Calculated properties

Formula & System & Functional & Remark & Ni 2p3/2 relative binding energy (substrate line set to zero) [eV] \\
\hline
clean NiSi(010) surface (indexed in Pnma with b as the shortest axis) & surface Ni atom (bonded to 3 Si, and to N of the adsorbate; 0.2 Å above the adsorbate-free surface's top heavy atom) beside reacted NF3 (split into N (on Ni and Si) and 3 × F (on Si)), 0.89 nm⁻² coverage & RPBE ΔSCF on r2SCAN+rVV10 geometries & its lab check passed, but had no case like this; the thin slab distorts; the surface is metastable, as it has a lower form; other products may be lower & -1.10 \\